Calculated properties

niobium(IV) oxide (Immm) (element: Ca) was studied in r2SCANh, where its mean binding energy of Ca in the voids equals 4.73 eV, its mean voltage on filling with Ca equals 2.37 V, its swelling on filling with Ca equals -0.4 % and its calculated band gap once filled with Ca equals 0.20 eV.